compound & system & method & remark & reaction energy from total electronic energies [eV] & reaction free energy at 200 °C with each gas at 1 bar [eV] & reaction free energy at 300 °C with each gas at 1 bar [eV] & reaction free energy at 400 °C with each gas at 1 bar [eV] \\
\hline
reaction Rh(cod)Cp(g) + 13 O2(g) → Rh(s) + 13 CO2(g) + 17/2 H2(g) & cod: 1,5-cyclooctadiene & RPBE//rev-vdW-DF2 & this method missed its lab check, putting depositions too far uphill & -50.97 & -56.36 & -57.23 & -58.14 \\
reaction Ir(cod)Cp(g) + 35/4 CH3OH(g) → Ir(s) + 35/4 CO(g) + 13 CH4(g) & cod: 1,5-cyclooctadiene & optB88-vdW//rev-vdW-DF2 & this method missed its lab check, putting depositions too far uphill & -1.36 & -10.90 & -12.60 & -14.29 \\